Simulation summary

ωB97M-V//ωB97X-D3(BJ) run on gas-phase reaction Ru(C2H5)Cp(CO)2 + SiH3NHSiH3 → Ru(N(SiH3)2)Cp(CO)2 + C2H6, second reactant: a molecular model of an imide bridge; surface modeled: silicon nitride finished: Eckart tunneling correction factor for the highest transition state at 100 °C = 1.5, Eckart tunneling correction factor for the highest transition state at 200 °C = 1.3, Eckart tunneling correction factor for the highest transition state at 300 °C = 1.2, Eckart tunneling correction factor for the highest transition state at 400 °C = 1.1
r2SCAN+rVV10//rev-vdW-DF2 run on CH₂C adsorbed on the Al/Rh-terminated (110) surface of RhAl precovered with Al at 15.8 nm⁻², surface cell area 1.01 nm² (remark: the same calculation in rev-vdW-DF2 missed its lab check on clean surfaces; the surface itself rearranges) finished: formation energy referenced to gas-phase CH₄ and H₂ = 2.45 eV, change in adsorption energy relative to the clean surface (positive = weaker binding) = -0.47 eV
r²SCAN run on P on the Co sublattice at the Σ3 (112)[11̄0] symmetric tilt GB of CaF2-type CoSi₂, Co substitutional site, 2.0 Å off the boundary plane, 1 solute/1.04 nm² (remark: not checked against measurements) finished: segregation energy relative to a substitutional site in bulk CoSi₂ (negative = favorable segregation) = 0.72 eV
HSE run on O interstitial in amorphous In-Ga-Zn-O (In:Ga:Zn = 1:3:2), mean over 4 sites with 2 Ga + 1 Zn around the defect's anion, Fermi level at the conduction band minimum, against ½O2 (remark: a learned potential made the glass; not checked against measurements, and a related check on crystals missed) finished: energy required to form the defect in charge state -2 = -2.01 eV
HISS + one-dimensional multiphonon theory with HSE06 coupling run on InGaZnO4 (P2/m), Ga on Zn's site next to Zn on Ga's site, with its cations ordered, net spin 1 μB at charge +1 and 0 μB at charge 0, in a metastable form at charge 0 (remark: the carrier changes its orbital on the way; from an extrapolated curve; such values missed their lab check badly, and real capture can be far faster) finished: direct nonradiative multiphonon hole capture cross section at T = 300 K, initial charge state 0 = 2e-15 cm²
GGA-PBEsol run on clean (110) surface of molybdenum, band of the antisymmetric deformation of CH3 bonded to O (2 modes per cell) at the reacting site before the step OMe* → O* + CH3* (earlier: OMe is adsorbed alone), cell area 1.1 nm² (remark: not checked against measurements) finished: per-cell infrared absorption intensity for light polarized normal to the surface = 0.0 km/mol
DD-PBE0 on HSE06 geometries run on α-quartz silica (#154), Ag at the Si position (AgSi), charge +1, spin 1, about C1 symmetry, nucleus: Si with 4 O at 1.59 to 1.70 Å, 1.7 Å from the atom with the most spin, mean of 2 alike (remark: a lower, rearranged state exists; may be spin-contaminated; the isotropic part lacks core polarization) finished: ²⁹Si isotropic hf coupling (A_xx + A_yy + A_zz)/3 = 17.9 MHz, axial component b of the ²⁹Si hyperfine tensor (A∥ = a + 2b) = -0.48 MHz
r2SCAN+rVV10 run on bilayer of GaSe-type GaInS2 (S-Ga-In-S from the bottom) in AbbA CbbC stacking, sites labeled bottom to top, uppercase for anions and lowercase for cations (remark: not checked against measurements) finished: valence band maximum with respect to the top-side vacuum level, at 0.21 of the Γ→K distance = -6.663 eV, proportion of the valence-band-edge state localised in layer 1 from the bottom = 24 %, proportion of the valence-band-edge state localised in layer 2 from the bottom = 76 %, energy of the conduction band bottom at the zone centre with the top-side vacuum level set to zero = -4.808 eV, share of the CBM partial charge density in layer 1 from the bottom = 85 %, share of the CBM partial charge density in layer 2 from the bottom = 15 %
rev-vdW-DF2//r2SCAN+rVV10 run on initially bare ZrN(100), after replacing 9.5 N per nm² by O, reaction N(surface) + H2O(g) + 1/2 H2(g) → O(surface) + NH3(g), 0.84 nm² cell (remark: not checked against measurements) finished: mean differential reaction energy over the range from zero to this coverage = 0.00 eV, average reaction energy from 7.2 per nm² to this coverage = 0.20 eV
r²SCAN run on indium in place of an tantalum atom in amorphous TaB₂, averaged over sites (remark: a learned potential made the glass) finished: Bader partial charge of indium = 0.87 e, Bader region volume of the In atom = 13.5 Å^3, local moment on the In atom = 0 μ_B, distance from In to its nearest neighbor = 2.30 Å
r2SCAN+rVV10 run on fluorinated wurtzite ZnO(101̄0) slab, 11.9 F per nm², surface O atom (bonded to 2 Zn, and to B of the adsorbate; 1.5 Å below the adsorbate-free surface's top heavy atom) beside reacted BCl3 (split into BCl2 (on O) and Cl (on Zn)), adsorbate coverage of 0.75 per nm² (remark: the surface is metastable, as it has a lower form; other products may be lower) finished: shortest O–Zn bond length = 1.94 Å, longest O–Zn bond length = 1.98 Å, distance from surface O to the bonded B atom of the adsorbate = 1.35 Å
HSE06 ΔSCF on r2SCAN+rVV10 geometries run on chlorine-passivated α-Al₂O₃(0001), 5.1 terminal Cl + 5.1 bridging OH per nm², surface Al atom (bonded to 3 O and Cl, and to O of the adsorbate; 1.9 Å below the adsorbate-free surface's top heavy atom; one of 2 alike) beside the adsorbed product of the step O-H* + Ti(OiPr)4 → O-Ti(OiPr)3* + iPrOH, adsorbate coverage of 0.73 per nm² (remark: its lab check passed, but had no case like this; its calibration, in a metal, may not carry over; the product may have lower forms) finished: Al 2p3/2 binding energy (referenced to the vacuum level of the adsorbate-free surface, calibrated to one measured line) = 81.59 eV
LAK on r2SCAN geometries run on MgZnO2 (Pmc21) with Ce on 12.5% of the Zn sites (2.6×10²¹ cm⁻³), ordered alloy, periodic array of neutral dopants, at the undoped r2SCAN lattice, no spin-orbit coupling (remark: the same calculation in HSE06 missed its lab check; the mass is rough, as the band is strongly mixed) finished: electron optical effective mass = 0.736 m₀, ω_p (unscreened) = 2.23 eV
binary-encounter-Bethe (BEB) theory on G0W0 levels//ωB97X-D3(BJ) run on gaseous Rh(dmae)2, name: bis(2-dimethylaminoethoxo)rhodium (remark: not checked against measurements) finished: peak total electron-impact ionisation cross-section = 41.1 Å², electron kinetic energy at the ionisation cross-section peak (E_peak) = 75 eV
rev-vdW-DF2 run on clean (0001) surface of ruthenium, band of the antisymmetric C-H stretch of CH3 bonded to three Ru (2 modes per cell) at the reacting site after the step GaMe3 → GaMe2* + Me*, cell area 1.0 nm² (remark: the product may have lower forms) finished: mean bond length ⟨r⟩ of the stretching bonds = 1.125 Å
LDA on PBEsol geometries run on cubic copper (#225), randomly placed Ni atoms on Cu sites, N_defects/N_sites = 25.0/100 finished: density of states at the Fermi level = 0.48 states/(eV atom)
HSE run on cubic SrTiO3 (Pm-3m), vanadium (V, which isn't a vacancy) on Ti's site (remark: less sure for a partly filled d or f shell; the host's gap is unsure; this method missed its lab check) finished: (+/0) charge transition level above the VBM = 1.73 eV, (+/0) charge transition level below the CBM = 1.60 eV, (0/-) charge transition level above the VBM = 2.44 eV, (0/-) charge transition level below the CBM = 0.89 eV
a mean-field microkinetic model on RPBE//rev-vdW-DF2 (worse than guessing on published processes) run on WBr₅/AlH₃(N(CH₃)₃) thermal ALD process for W on W(110), doses: 10 Pa for 2 s then 100 Pa for 10 s, with 5 s purges (remark: this model missed its lab check; saturation is unsure, as dense layers rebuild the surface; the cycles deposit an excess of the co-reactant's metal, off the film's composition, with solid WC favoured; the co-reactant alone keeps depositing its own metal) finished: net number of W atoms deposited per unit area per cycle at 300 °C = 19 atoms/nm², net number of W atoms deposited per unit area per cycle at 400 °C = 15 atoms/nm²
HSE run on near-interface Ga_Hf in an a-HfO₂/a-InGa₃Zn₂O₈ stack, within a-HfO₂, 2.6 Å beyond interface 2, first shell of 6 O (remark: one site in one model; shallow levels aren't counted) finished: thermodynamically stable charge state for all Fermi levels in the gap of amorphous InGa₃Zn₂O₈ = -1 e
rev-vdW-DF2 run on solid C14H29BN2 (SMILES C#CB(N(C(C)C)C(C)C)N(C(C)C)C(C)C), molecular crystal, space group 61 (Pbca), unit cell of 8 formula units finished: average B–C bond length = 1.557 Å, average B–N bond length = 1.442 Å, shortest intermolecular hydrogen–hydrogen contact distance = 2.22 Å, closest intermolecular C···H contact = 2.81 Å, closest intermolecular B···H contact = 3.03 Å
BEEF-vdW + harmonic transition-state theory on rescaled rev-vdW-DF2 geometries and vibrations run on outward N diffusion step at the IrAl(110) surface terminated by Al and Ir, 5.9 N/nm² adlayer (3/cell), weakest-bound atom, 2.15–4.3 Å deep → subsurface ≤ 2.15 Å deep, most stable site of each range, rest on the surface (remark: not checked against measurements; the layer reconstructs the surface, and other reconstructions may be lower; a whole plane shifted sideways, so it may depend on the slab's size) finished: log₁₀ k (T = 200 °C, k in s⁻¹) = 2.8, log₁₀ k (T = 300 °C, k in s⁻¹) = 4.5, log₁₀ k (T = 400 °C, k in s⁻¹) = 5.8
harmonic transition-state theory on optB88-vdW//rev-vdW-DF2 run on the reaction AlH3(N(CH3)3)* → AlH3* + N(CH3)3* on Al/Ni-terminated NiAl(110) precovered with 3.0 (EtCp) per nm², 1.64 nm² cell (remark: the same calculation in rev-vdW-DF2 missed its lab check on clean surfaces' barriers; the layer rearranges into a higher form than its reference, and a lower one may exist; any barrier to entering the layer is left out; only an estimate, as no saddle converged; may be too fast, as any rise to the separated fragments isn't counted) finished: common logarithm of the reaction probability per surface collision from the gas phase at 300 °C, layer blocking not included = -3.2
harmonic transition-state theory on RPBE//rev-vdW-DF2 run on reaction HfCpCl* → HfCl* + (Cp)* on Hf/N-terminated HfN(100) (remark: only an estimate, as no saddle converged) finished: log10 of the rate constant of the forward reaction in s⁻¹ at 200 °C = -5.5, log10 of the rate constant of the forward reaction in s⁻¹ at 300 °C = -2.1, log10 of the rate constant of the forward reaction in s⁻¹ at 400 °C = 0.3, log10 of the reverse rate coefficient in s⁻¹ per surface site at 300 °C, for unit coverages of the reacting species = 9.1
GGA-PBEsol run on a 5-atom Re cluster on monolayer MoTe2, unreacted with the surface (remark: the same calculation in r2SCAN+rVV10 missed its lab check; rests on an intact structure that is metastable against reacting with the surface; the flat form isn't level) finished: energy of the non-flat (heaped or upright) geometry referenced to the flat-lying geometry = -2.02 eV
optB88-vdW//rev-vdW-DF2 run on atomic Br adsorbate on Si-terminated t-WSi₂(112) with 14.5 preadsorbed Si/nm², surface cell area 1.24 nm² (remark: the same calculation in rev-vdW-DF2 missed its lab check on clean surfaces; the search may have missed a lower arrangement of the layer) finished: adsorption energy ΔE_ads (exothermic negative) = -3.30 eV, change in adsorption energy relative to the clean surface (positive = weaker binding) = -0.02 eV
HSE run on As on Ga's site near the interface of Al2O3 on cation-terminated In0.5Ga0.5As(001), 0.6 Å into the In0.5Ga0.5As from interface 1, the upper cation-terminated (001) face of In0.5Ga0.5As against Al2O3, at a site bonded to 2 As + 2 O (remark: one site in one model; not converged with the cell's size; this method missed its lab check) finished: U_eff = E(q+1) + E(q−1) − 2E(q) at q = +1 = -0.25 eV, U_eff = E(q+1) + E(q−1) − 2E(q) at q = 0 = 1.37 eV, U_eff = E(q+1) + E(q−1) − 2E(q) at q = -1 = -0.02 eV
PBEsol ΔSCF on r2SCAN+rVV10 geometries run on pristine RuAl(110), surface Ru atom (bonded to H, 6 Al and 4 Ru, and to C and Pt of the adsorbate; 0.3 Å above the adsorbate-free surface's top heavy atom) beside intact adsorbed Pt(MeCp)Me3, adsorbate coverage of 1.00 per nm² (remark: its lab check passed, but had no case like this; partly dissociated, with a bond stretched by over 18%; its calibration, in a metal, may not carry over; at best metastable, as a reacted form is lower) finished: binding energy of the Ru 3d5/2 photoemission line (zero at the Fermi level, calibrated using one measured line) = 279.03 eV
r2SCAN molecular dynamics run on aluminium fluoride, recoiling Al atom, α-AlF₃ (176 atoms, 0 K), recoil from a site with 6 F neighbours, about 3° from [101̄0], 40° from the closest bond, line passing 1.1 Å from the F atom 1.4 Å along the path, one MD trajectory after a 81 eV kick (remark: there may be one vacancy fewer) finished: number of surviving Al vacancies = 2, number of surviving F vacancies = 0.00
r2SCAN with semicore states run on Ga₂O₃ (amorphous), Ga atom (bonded to 5 O at 1.83 to 2.17 Å), quenched sample no. 8, free of defects (remark: such values missed their lab check; a learned potential made the glass; the sign means little, as η is near 1) finished: C_Q(⁷¹Ga) = -20.8 MHz
r²SCAN run on monoclinic zirconium dioxide (#14), As at the O position (AsO), O site in a shell of 4 Zr, mean radius 2.21 Å, charge states +3 and +2 with net moments of 0 μB and 1 μB respectively, the +2 state being metastable (remark: it has rearranged away from the named sites; one charge is never the lowest (negative U); from an extrapolated curve; such barriers missed their lab check, and real ones can be far lower) finished: ΔE_b for electron capture, q = +3 (classical, from potential energy curves along the configuration coordinate) = 0.00 eV, E_b (Marcus), electron capture, q = +3 = 0.01 eV
r2SCAN on HSE06 geometries run on wurtzite gallium nitride (#186), In-Ca pair (InGa–CaGa), charge 0, spin 1/2, about C1 symmetry, nucleus: In with 4 N at 2.07 to 2.12 Å, part of the defect, 4.89 Å from the atom with the most spin (remark: the isotropic part lacks core polarization) finished: indium-115 isotropic HFC constant = -5.11 MHz, axial hyperfine parameter b for indium-115 (with A∥ = a + 2b) = 0.17 MHz
r2SCAN on r2SCAN+rVV10 geometries run on bare monoclinic HfO2(001), surface Hf atom (bonded to 6 O, and to O of the adsorbate; 1.2 Å below the adsorbate-free surface's top heavy atom) beside adsorbed atomic O, coverage 0.95 per nm² (remark: the surface is metastable, as it has a lower form) finished: ground-state Bader charge of Hf = 2.63 e, q_Bader(Hf) with the core hole (hole charge included) = 2.77 e